Calculated properties

Q: What does HSE06@PBE give for a (11-20) slab of trigonal Pb3SSeTe (P3m1, No. 156) (film thickness 8.9 Å)?
A: The theoretical min. direct gap is 1.803 eV.